{"formula": "Ga-Sb bond breaking by HF(aq) in GaSb modeled as a GaCl2(H2O)-SbH2 cluster", "case": "3 extra explicit H2O, [etchant] = 1 M, incoming ligand coordinates to the metal first", "xc": "PBE0-D3(BJ)/SMD//B3LYP-D4", "remark": "this method missed its lab check; the metal has fewer neighbors than in many solids, so may react far more easily than its film; the metal may hold too few waters; ωB97M-V's barriers on metals are below measured ones", "Gibbs energy of activation at 25 °C taken as the largest increase from the reactants or any preceding minimum [kJ mol⁻¹]": 71.9, "base-10 logarithm of the per-bond Eyring rate in s⁻¹ at 25 °C and an etchant concentration of 1 mol L⁻¹": 0.2}
{"formula": "Si nitride Si-N scission by HCl (Si(OH)3-N(SiH3)2 cluster, aqueous phase)", "case": "direct mechanism with no adduct intermediate, 3 additional explicit waters, preformed etchant complex at 1 mol/L", "xc": "LC-ωPBE-D3(BJ)/SMD//B3LYP-D4", "remark": "this method missed its lab check; ωB97M-V's Si-N barriers are far below those from measured etch rates", "Gibbs energy of activation at 25 °C taken as the largest increase from the reactants or any preceding minimum [kJ mol⁻¹]": 59.7, "lg(k/s⁻¹) per bond from Eyring theory at 25 °C and c(preassociated etchant) = 1 mol/L": 2.3}
{"formula": "aqueous-phase scission of the gallium–arsenic bond in Ga(OH)2(H2O)-AsH2 (a molecular model for GaAs) by the OH⁻ ion", "case": "no further explicit waters, etchant at 1 mol/L, hydrolysis", "xc": "PBE0-D3(BJ)/SMD//B3LYP-D4", "remark": "this method missed its lab check; the metal has fewer neighbors than in many solids, so may react far more easily than its film; the metal may hold too few waters; with so few waters the separated reactants lie too high, so the etchant seems too reactive; ωB97M-V's barriers on metals are below measured ones", "Gibbs energy of activation at 25 °C taken as the largest increase from the reactants or any preceding minimum [kJ mol⁻¹]": 91.1, "base-10 logarithm of the per-bond Eyring rate in s⁻¹ at 25 °C and an etchant concentration of 1 mol L⁻¹": -3.2}
{"formula": "Si–F bond cleavage in Si(OH)2F-F by H2O in aqueous solution", "case": "associative mechanism, in pure water, 3 extra water molecules treated explicitly", "xc": "LC-ωPBE-D3(BJ)/SMD//B3LYP-D4", "remark": "this method missed its lab check", "Gibbs energy of activation at 25 °C taken as the largest increase from the reactants or any preceding minimum [kJ mol⁻¹]": 43.9, "log10(k_Eyring/s⁻¹) per bond at 25 °C in pure water": 5.1}